## CsYS2 (R-3m, rhombohedral), gap: HSE06, wavelength: 589, thickness: 500
an independent-particle absorption spectrum (r²SCAN+rVV10, shifted to HSE06's gap) results
calculated height of the onset of absorption above the band gap: 0.62 eV
refractive index at 589 nm: 2.25
birefringence at 589 nm: 0.059

## Mg2HgSe3 (Cc, monoclinic)
r²SCAN+rVV10 results
bulk modulus: 51 GPa

## chalcopyrite LiGaTe2 (I-42d, tetragonal)
r²SCAN results
density: 4.58 g/cm³
energy above competing phases: -30 meV/atom
cohesive energy: 2.98 eV/atom

## Na11CuSi12O12N12 (P1)
r²SCAN+rVV10 results
shear modulus: 67 GPa
Young's modulus: 167 GPa

## BaIr4Sb12 (Im-3, cubic)
r²SCAN+rVV10 results
shear modulus: 48 GPa
Young's modulus: 124 GPa

## Pd3Pt3SiBi2 (P-62m)
LDA results
magnetic moment: 0.00 μB/atom

## NaPaO3 (R3c)
r²SCAN+rVV10 results
density: 6.89 g/cm³
energy above competing phases: 29 meV/atom
cohesive energy: 6.63 eV/atom

## Cu2MgTe2 (R-3m, rhombohedral)
the study of doping limits (r²SCAN, against HSE06's band edges) results
p-type doping limit above the valence-band top: -0.34 eV
n-type doping limit below the conduction-band bottom: 1.41 eV